First-principles data

formula; space group; case; method; result; measured
Cu2ZnSnTe3Se; P1, #1; -; r²SCAN+rVV10; "density 6.00 g/cm³; energy above competing phases 38 meV/atom; cohesive energy 3.25 eV/atom"; -
magnesium tungsten oxide (MgW2O6); Pmn21, #31; -; r²SCAN+U; "density 7.78 g/cm³; energy above competing phases 133 meV/atom"; -
lead(II) oxide (PbO); P4/nmm, #129; -; r²SCAN+U; density 8.74 g/cm³; density 9.35 g/cm³ (litharge (tetragonal))
Ba2MgTe3; Pnma; -; r²SCAN+rVV10; "density 5.08 g/cm³; energy above competing phases -7 meV/atom; cohesive energy 4.06 eV/atom"; -
yttrium cobalt germanide (YCo2Ge2); I4/mmm, #139; -; r2SCAN; "density 7.40 g/cm³; energy above competing phases -67 meV/atom; cohesive energy 4.82 eV/atom; states at Fermi level 0.48 per eV per atom"; -
barium lutetium gold fluoride (Ba4LuAu7F32); P1, #1; -; r2SCAN; "density 6.17 g/cm³; energy above competing phases 34 meV/atom; cohesive energy 3.82 eV/atom"; -
lithium tin vanadium oxide (LiSn2VO6); P21/c, #14; -; r²SCAN+U; "density 5.35 g/cm³; energy above competing phases 149 meV/atom"; -
rhombohedral beta-copper(I) thiocyanate; -; -; r2SCAN; "density 2.98 g/cm³; energy above competing phases 286 meV/atom; cohesive energy 4.68 eV/atom"; CuSCN (phase not stated): density 2843 kg/m³ (298 K)
cadmium aluminum bismuth telluride (CdAlBiTe); R3m, #160; -; r2SCAN; "density 5.89 g/cm³; energy above competing phases 2 meV/atom; cohesive energy 2.59 eV/atom"; -
Rb3ScV2O8; P-3m1; -; r2SCAN; "density 3.83 g/cm³; energy above competing phases -26 meV/atom; cohesive energy 5.51 eV/atom"; -
LaAsOS2; P4/nmm, #129; -; rev-vdW-DF2; "density 4.85 g/cm³; energy above competing phases 95 meV/atom"; -
platinum scandium sulfide (PtSc6S4); Cmcm, #63; -; r2SCAN; "density 4.79 g/cm³; energy above competing phases 8 meV/atom; cohesive energy 5.61 eV/atom; states at Fermi level 0.45 per eV per atom"; -
SnP2Se6; R3; -; r²SCAN+rVV10; "density 4.63 g/cm³; energy above competing phases -47 meV/atom; cohesive energy 3.20 eV/atom"; -
barium bromide (Ba8Br15); Pm, #6; -; r²SCAN+rVV10; "density 4.83 g/cm³; cohesive energy 4.23 eV/atom"; -
Zn3Se2S; Cc, #9; -; r2SCAN; "density 4.94 g/cm³; energy above competing phases 5 meV/atom; cohesive energy 2.95 eV/atom"; -
Ag2CdSnTe2Se2; C2, #5; -; r²SCAN+rVV10; "density 5.88 g/cm³; energy above competing phases 42 meV/atom; cohesive energy 2.99 eV/atom"; -
copper cadmium gallium selenide (CuCd2GaSe4); Pmn21, #31; -; r2SCAN; "density 5.56 g/cm³; energy above competing phases 18 meV/atom; cohesive energy 3.02 eV/atom"; -
yttrium mercury selenide (Y3HgSe2); Immm, #71; -; r²SCAN+rVV10; "density 6.90 g/cm³; energy above competing phases 16 meV/atom; cohesive energy 4.77 eV/atom; states at Fermi level 0.36 per eV per atom"; -
Gd2PdAl3; P21/m; -; r2SCAN; "density 6.60 g/cm³; energy above competing phases 44 meV/atom; cohesive energy 4.49 eV/atom; states at Fermi level 0.51 per eV per atom"; -
Sc6SiS4; Cmcm, #63; -; r2SCAN; "density 3.45 g/cm³; energy above competing phases 18 meV/atom; cohesive energy 5.42 eV/atom; states at Fermi level 0.55 per eV per atom"; -
wurtzite-kesterite copper zinc silicon sulfide; -; -; r²SCAN+rVV10; "density 4.08 g/cm³; energy above competing phases -18 meV/atom; cohesive energy 4.06 eV/atom"; Cu2ZnSiS4 (wurtz-stannite, Pmn21): density 3.968 g/cm³ (300 K, X-ray)
KClO4; Pnma; -; r2SCAN; "density 2.57 g/cm³; energy above competing phases 48 meV/atom; cohesive energy 2.94 eV/atom"; density 2.52 g/cm³ (orthorhombic)
RbGaSe2; C2/c; -; r²SCAN+rVV10; "density 4.21 g/cm³; energy above competing phases 43 meV/atom; cohesive energy 3.42 eV/atom"; -
LiMgPO4; Pnma; -; r2SCAN; "density 3.01 g/cm³; energy above competing phases -19 meV/atom; cohesive energy 5.35 eV/atom"; -
Y15WO18(O2)7; Cm, #8; -; r2SCAN; "density 5.48 g/cm³; energy above competing phases 121 meV/atom; cohesive energy 6.48 eV/atom"; -
Y8RuSi7O28; Cm; -; r²SCAN0; density 4.23 g/cm³; -
beryllium tin niobium oxide (BeSn7Nb8O28); C2, #5; spin-restricted; r²SCANh; density 5.35 g/cm³; -
GeAsTe3; P21/m, #11; -; r²SCAN+rVV10; "density 6.15 g/cm³; energy above competing phases 52 meV/atom; cohesive energy 2.91 eV/atom; states at Fermi level 0.35 per eV per atom"; -
platinum scandium tungsten oxide (Pt15Sc16WO56); R-3m, #166; -; r2SCAN; "density 8.15 g/cm³; energy above competing phases 36 meV/atom; cohesive energy 5.79 eV/atom"; -
InCr(BO3)2; R-3, #148; -; r²SCAN+U+rVV10; "density 4.98 g/cm³; energy above competing phases -1 meV/atom"; -
HfTi6Sn4; R-3m; -; r2SCAN; "density 7.33 g/cm³; energy above competing phases 14 meV/atom; cohesive energy 4.71 eV/atom; states at Fermi level 0.60 per eV per atom"; -
Sn7SbO16; Immm, #71; -; r²SCANh; "density 6.88 g/cm³; energy above competing phases 41 meV/atom"; -